Simulation summary

At the r2SCAN on HSE06 geometries level, Li substituting for Ga in β-Ga<sub>2</sub>O<sub>3</sub> (charge +1, spin 3/2, on the Ga site with 4 O at a mean 1.84 Å, about Cs symmetry, nucleus: Ga with 6 O at 1.93 to 2.06 Å, 4.39 Å from the atom with the most spin, mean of 2 alike) (remark: the ground state is unsure; the sign means little, as η is near 1) shows a quadrupole coupling eQVzz/h of ⁶⁹Ga of 10.1 MHz.